First-principles data

WC gives the AsCo₂LaN (100) surface [#63] (7.5 Å thin film) an average DOS within approximately ±0.2 eV of the Fermi level of 0.855 states/eV per atom, a spin polarization P close to the Fermi level of -5.60 % and a maximum spin magnetic moment on a single atom of 0.796 μ_B.
BLYP gives Ge₂IrMo₂Ni [#115] an average DOS within approximately ±0.2 eV of the Fermi level of 1.128 states/eV per atom.
PBEsol gives the CoFeNi₂Pt₄ (100) surface [#139] (7.6 Å thin film) an average DOS within approximately ±0.2 eV of the Fermi level of 1.390 states/eV per atom, a spin polarization P close to the Fermi level of -44.08 % and a maximum spin magnetic moment on a single atom of 3.143 μ_B.
TASK gives the (10-11) surface of hcp Ni [P63/mmc] (7.5 Å film) an average DOS within approximately ±0.2 eV of the Fermi level of 1.695 states/eV per atom, a spin polarization P close to the Fermi level of -85.07 % and a maximum spin magnetic moment on a single atom of 0.847 μ_B.